r2SCAN meta-GGA run on Sn4GaS8 (F-43m) finished: Hill-averaged Poisson ratio = 0.366, longitudinal sound speed in the polycrystalline material = 3.932 km/s, S-wave velocity of the polycrystalline material = 1.805 km/s, Debye temperature (elastic) = 210.9 K
optB88-vdW run on PdGe4 (P3_121) (remark: doubtful: the average over energy may be far from the value at the Fermi level itself, and can even change the other way) finished: D(E) averaged from about 0.4 eV below to about 0.4 eV above EF = 0.341 states/eV per atom